First-principles data

HI(ads) → H(ads) + I(ads) on Mo(110) at 10.7 nm⁻² F precoverage, surface cell area 1.12 nm² by rev-vdW-DF2 (remark: this method missed its lab check on clean surfaces' barriers; the layer has a lower arrangement that the search missed; the layer rearranges into a higher form than its reference, and a lower one may exist; any barrier to entering the layer is left out; the saddle is mainly another motion than the bond's breaking; the top lies below the separated reactants or products) => E_TS relative to the gas-phase reactant -0.62 eV